OH-terminated a-Al2O3 with 1.8 HF/nm² adsorbed (rearranged structure), cell area 1.11 nm² by r²SCAN+rVV10 (remark: a rebuilt layer, which a real surface needn't reach; one patch of a glass that a learned potential made) → mean Bader charge before the modification (surface O bonded to 1 H of the added atoms) -1.56 e, mean Bader charge after the modification (surface O bonded to 1 H of the added atoms) -1.37 e, mean length of the intact back bonds to Al before the modification (surface O bonded to 1 H of the added atoms) 1.959 Å, mean length of the intact back bonds to Al after the modification (surface O bonded to 1 H of the added atoms) 1.864 Å
hydroxylated wurtzite ZnO(0001), with 5.6 bridging OH per nm², after adsorbing 7.4 HF per nm², 1.08 nm² cell by r²SCAN+rVV10 (remark: a rebuilt layer, which a real surface needn't reach; the polar slab has an unscreened field) → mean Bader charge before the modification (surface O bonded to 1 H of the added atoms) -1.25 e, mean Bader charge after the modification (surface O bonded to 1 H of the added atoms) -1.27 e, mean length of the intact back bonds to Zn before the modification (surface O bonded to 1 H of the added atoms) 2.122 Å, mean length of the intact back bonds to Zn after the modification (surface O bonded to 1 H of the added atoms) 2.098 Å